According to r²SCAN+rVV10, the hexagonal LiPd(0001)/monoclinic Ag2SiS3(001) interface has a shortest distance across the interface of 2.21 Å and an interfacial dipole shift of 0.26 eV.
According to DFT (r2SCAN), an IrGe contact to ZnO(0001) has an interface energy of 1.35 J/m^2.
According to r²SCAN with HSE06 band edges, a Ta2Ni contact to AlGaAs2(110) (remark: this method failed its lab check) has a ΦBn of 0.87 eV and a ΦBp of 0.87 eV.
According to r²SCAN+rVV10 with HSE06 band edges, a film of triclinic HfZrO4(001) [baddeleyite (001)] on cubic C(100) has a valence band offset ΔEv (positive if lower in C) of -3.19 eV and a conduction band offset ΔEc (positive if lower in C) of -3.13 eV.
According to r²SCAN with HSE06 band edges, Tb on AlSb(110) (remark: this method failed a lab check: a barrier's change between two contacts on one III–V crystal; this method failed a lab check: a barrier's change between two nitrides or other such compounds on Si or Ge; 4f levels left out) has a ΦBn of 0.69 eV and a ΦBp of 0.88 eV.
At the HSE06+SOC level, the MgS1−xSex (x = 0.3125)/HgxCd1−xS (x = 0.1875) heterojunction, coherently strained to (110)-oriented ZnSe shows a conduction band offset ΔEc (positive if lower in MgS0.6875Se0.3125) of -1.482 eV, a valence band offset ΔEv (positive if lower in Hg0.1875Cd0.8125S) of -0.857 eV, a computed band gap of MgS0.6875Se0.3125 of 3.992 eV and a computed band gap of Hg0.1875Cd0.8125S of 1.653 eV.
According to dielectric-dependent PBE0, the a-Ba0.8Ta0.2O1.3/GaN insulator-semiconductor interface (remark: a learned potential made the glass) has a computed dielectric film band gap (Eg) of 4.750 eV.
At the r²SCAN+rVV10 level, the orthorhombic TiGe2(111)/α-BaCu2S2(001) interface shows a shortest distance across the interface of 2.29 Å and an interfacial dipole shift of -0.47 eV.
At the r²SCAN with HSE06 band edges level, GdSi2 on diamond(001) (remark: this method failed its lab check; 4f levels left out) shows a ΦBn of 4.26 eV and a ΦBp of 1.04 eV.
According to DFT (r2SCAN), crystalline Ta3NbN4 in contact with a-Al2O3 (remark: a learned potential made the glass) has an electrode work function (WF) after interface cleavage of 4.890 eV and an unrelaxed Wad of 1.151 J/m^2.
At the r²SCAN+rVV10 level, Fm-3m VH2(111) on Fm-3m HfO2(111) shows a shortest distance across the interface of 1.91 Å and an interfacial dipole shift of 0.32 eV.
According to r²SCAN+rVV10 with HSE06 band edges, a film of tetragonal InGaP2(100) [zincblende (110)] on cubic Si(110), lattice match 3 (remark: not checked against measurements) has a valence band offset ΔEv (positive if lower in Si) of -0.17 eV and a conduction band offset ΔEc (positive if lower in Si) of 0.50 eV.
According to DFT (r2SCAN), a Ni3Sn4 contact to AlP(001) has an interface energy of 1.12 J/m^2.
According to r²SCAN+rVV10 with HSE06 band edges, a film of tetragonal SnO(001) on orthorhombic SrHfO3(010) has a valence band offset ΔEv (positive if lower in SrHfO3) of 2.43 eV and a conduction band offset ΔEc (positive if lower in SrHfO3) of -3.07 eV.
At the r²SCAN+rVV10 level, R-3 Mo3Te4(10-11) on C2/c Ta2O5(111) shows a shortest distance across the interface of 2.23 Å and an interfacial dipole shift of -0.16 eV.
At the r²SCAN+rVV10 with HSE06 band edges level, I41/amd In2S3(001) on Fm-3m MgS(100) shows a valence band offset ΔEv (positive if lower in MgS) of -0.19 eV and a conduction band offset ΔEc (positive if lower in MgS) of -2.09 eV.
At the r²SCAN+rVV10 with HSE06 band edges level, Ia-3 In2O3(100) on P3121 GeO2(10-11) shows a valence band offset ΔEv (positive if lower in GeO2) of 2.22 eV and a conduction band offset ΔEc (positive if lower in GeO2) of -0.61 eV.
At the r²SCAN+rVV10 level, Fm-3m CoSi2(111) on P-3m1 SnSe2(0001) shows a shortest distance across the interface of 2.30 Å and an interfacial dipole shift of -0.21 eV.
According to r²SCAN+rVV10, the orthorhombic Fe3Al2Si4(010)/tetragonal CdZnTe2(112) [zincblende (110)] interface (remark: this method failed a lab check: work of separation) has a separation work of 1.28 J/m^2.
According to r²SCAN+rVV10, the monoclinic HfS3(001)/orthorhombic In4Te3(010) interface has a separation work of 0.16 J/m^2, a shortest distance across the interface of 3.40 Å and an interfacial dipole shift of 0.07 eV.
At the r²SCAN+rVV10 level, the tetragonal AgGaSe2(101)/cubic KBr(110) interface shows a separation work of 0.35 J/m^2, a shortest distance across the interface of 2.50 Å and an interfacial dipole shift of 1.43 eV.
According to r²SCAN with hybrid band edges, amorphous Zr0.8Hf0.2O2 on SiGe (remark: a learned potential made the glass; this method failed its lab check) has an electron injection barrier of 1.478 eV and a hole injection barrier of 3.165 eV.
At the r²SCAN+rVV10 level, the hexagonal BN(0001)/triclinic HfZrO4(101) [baddeleyite (-101)] interface shows a separation work of 0.53 J/m^2, a shortest distance across the interface of 1.52 Å and an interfacial dipole shift of 0.64 eV.
According to r²SCAN with HSE06 band edges, a WGe2 contact to SiGe(001) has a ΦBn of 0.66 eV and a ΦBp of 0.37 eV.
At the a dielectric-dependent hybrid+SOC level, β-Al0.5In0.25Ga1.25O3/β-Al1.25In0.25Ga0.5O3 on β-Ga2O3(010) (remark: this method failed a lab check: barrier for holes) shows a valence band offset ΔEv (positive if lower in β-Al1.25In0.25Ga0.5O3) of 0.223 eV.
According to r²SCAN+rVV10, SbI3/PbFI bilayer has an areal binding energy of 9.19 meV/Å², an interlayer separation of 3.788 Å and a dipole-induced potential step at the interface of 0.031 eV.
According to r²SCAN+rVV10, CoAl(110) on SrF2(111) (fluorite structure) has an interface spacing of 2.18 Å.
According to DFT (r2SCAN), an a-SiO2/largely crystalline HfO2 stack with a dipole layer of NbO_x (remark: a learned potential made the glass) has a Vth shift of -0.194 V, a thickness added by the inserted layer of 3.385 Å and a formation energy E_f per cation (crystalline oxide reference) of -0.007 eV.
At the r²SCAN+rVV10 level, the cubic TiC(100)/tetragonal ZrSiSe(001) interface shows a separation work of 0.47 J/m^2, a shortest distance across the interface of 3.00 Å and a work function of TiC minus that of ZrSiSe of -0.29 eV.
According to r²SCAN+rVV10, a Ca(111) coating on Al-ended 211 MAX-type Ti2AlC(0001) has an ideal work of separation (W_sep) of 1.60 J/m^2, a work of adhesion Wad (at most 2γ_metal) of 1.12 J/m^2, a wetting angle θ of 0 degrees and an interface spacing of 2.51 Å.
At the r²SCAN with HSE06 band edges level, a Mo3Si contact to ZnTe(110) (remark: this method failed a lab check: a barrier's change between two contacts on one III–V crystal; this method failed a lab check: a barrier's change between two nitrides or other such compounds on Si or Ge) shows a ΦBn of 0.98 eV and a ΦBp of 0.97 eV.
At the r²SCAN with HSE06 band edges level, largely disordered LaMo in contact with a-ZrO2, with 2 interfacial O atoms per nm² (remark: a learned potential made the glass; doubtful) shows a ΦBp of 4.365 eV.